DFT results

## nickel molybdenum phosphide NiMoP2 in P6_3/mmc
r2SCAN meta-GGA results
frequency of the lowest Γ-point optical mode (negative values denote imaginary frequencies): 119.7 1/cm

## CdZnO2 in P3m1, on the lattice of HgZnO2
MACE-MPA-0 (machine-learned potential) results
frequency of the lowest Γ-point optical mode (negative values denote imaginary frequencies): 70.94 1/cm

## aluminum sulfide Al2S3 in P-3m1
PBE+D3(BJ) results
frequency of the lowest Γ-point optical mode (negative values denote imaginary frequencies): -113.0 1/cm
ε∞ (isotropic average): 6.350
isotropically averaged refractive index n(λ → ∞): 2.520

## zinc tin nitride ZnSnN2 in R-3m
optB88-vdW results
frequency of the lowest Γ-point optical mode (negative values denote imaginary frequencies): 64.89 1/cm

## In2TeS in Ima2
PET-OMat-S (machine-learned potential) results
frequency of the lowest Γ-point optical mode (negative values denote imaginary frequencies): -32.85 1/cm

## cobalt nickel tin sulfide Co2NiSn2S2 in C2/m
GGA-PBE results
frequency of the lowest Γ-point optical mode (negative values denote imaginary frequencies): 84.21 1/cm

## WTeSe, sheet, on the lattice of WTeS
PET-OMAD-S (machine-learned potential) results
frequency of the lowest Γ-point optical mode (negative values denote imaginary frequencies): 85.83 1/cm

## Sn2SeTe in P4/mmm, using the Ge2SeTe cell parameters
r2SCAN meta-GGA results
frequency of the lowest Γ-point optical mode (negative values denote imaginary frequencies): 33.40 1/cm

## WPI, 2D slab, using the WPBr cell parameters
GGA-PBE results
frequency of the lowest Γ-point optical mode (negative values denote imaginary frequencies): 92.48 1/cm

## Al2CS in R3m, uniaxial strain ε = -0.5% along [1-100]
GGA-PBE results
frequency of the lowest Γ-point optical mode (negative values denote imaginary frequencies): 145.5 1/cm

## HgMg7S6Te2 in P3m1
SevenNet-0 (machine-learned potential) results
frequency of the lowest Γ-point optical mode (negative values denote imaginary frequencies): 21.61 1/cm

## B3PAs2 in Imm2, +2.4% biaxial strain in the (100) plane, other dimensions held
r2SCAN meta-GGA results
frequency of the lowest Γ-point optical mode (negative values denote imaginary frequencies): 188.9 1/cm

## PbS in P63mc
r2SCAN+rVV10 results
frequency of the lowest Γ-point optical mode (negative values denote imaginary frequencies): 31.80 1/cm

## magnesium zinc selenide MgZn2Se3 in P3m1
MACE-MPA-0+D3(BJ) (machine-learned potential) results
frequency of the lowest Γ-point optical mode (negative values denote imaginary frequencies): 25.82 1/cm

## barium strontium zirconium oxide BaSr2Zr3O9 in P-3m1
GGA-PBEsol results
frequency of the lowest Γ-point optical mode (negative values denote imaginary frequencies): -138.6 1/cm

## Rh-Ni compound Rh5Ni3 in Cmm2
PET-OMat-S (machine-learned potential) results
frequency of the lowest Γ-point optical mode (negative values denote imaginary frequencies): 116.3 1/cm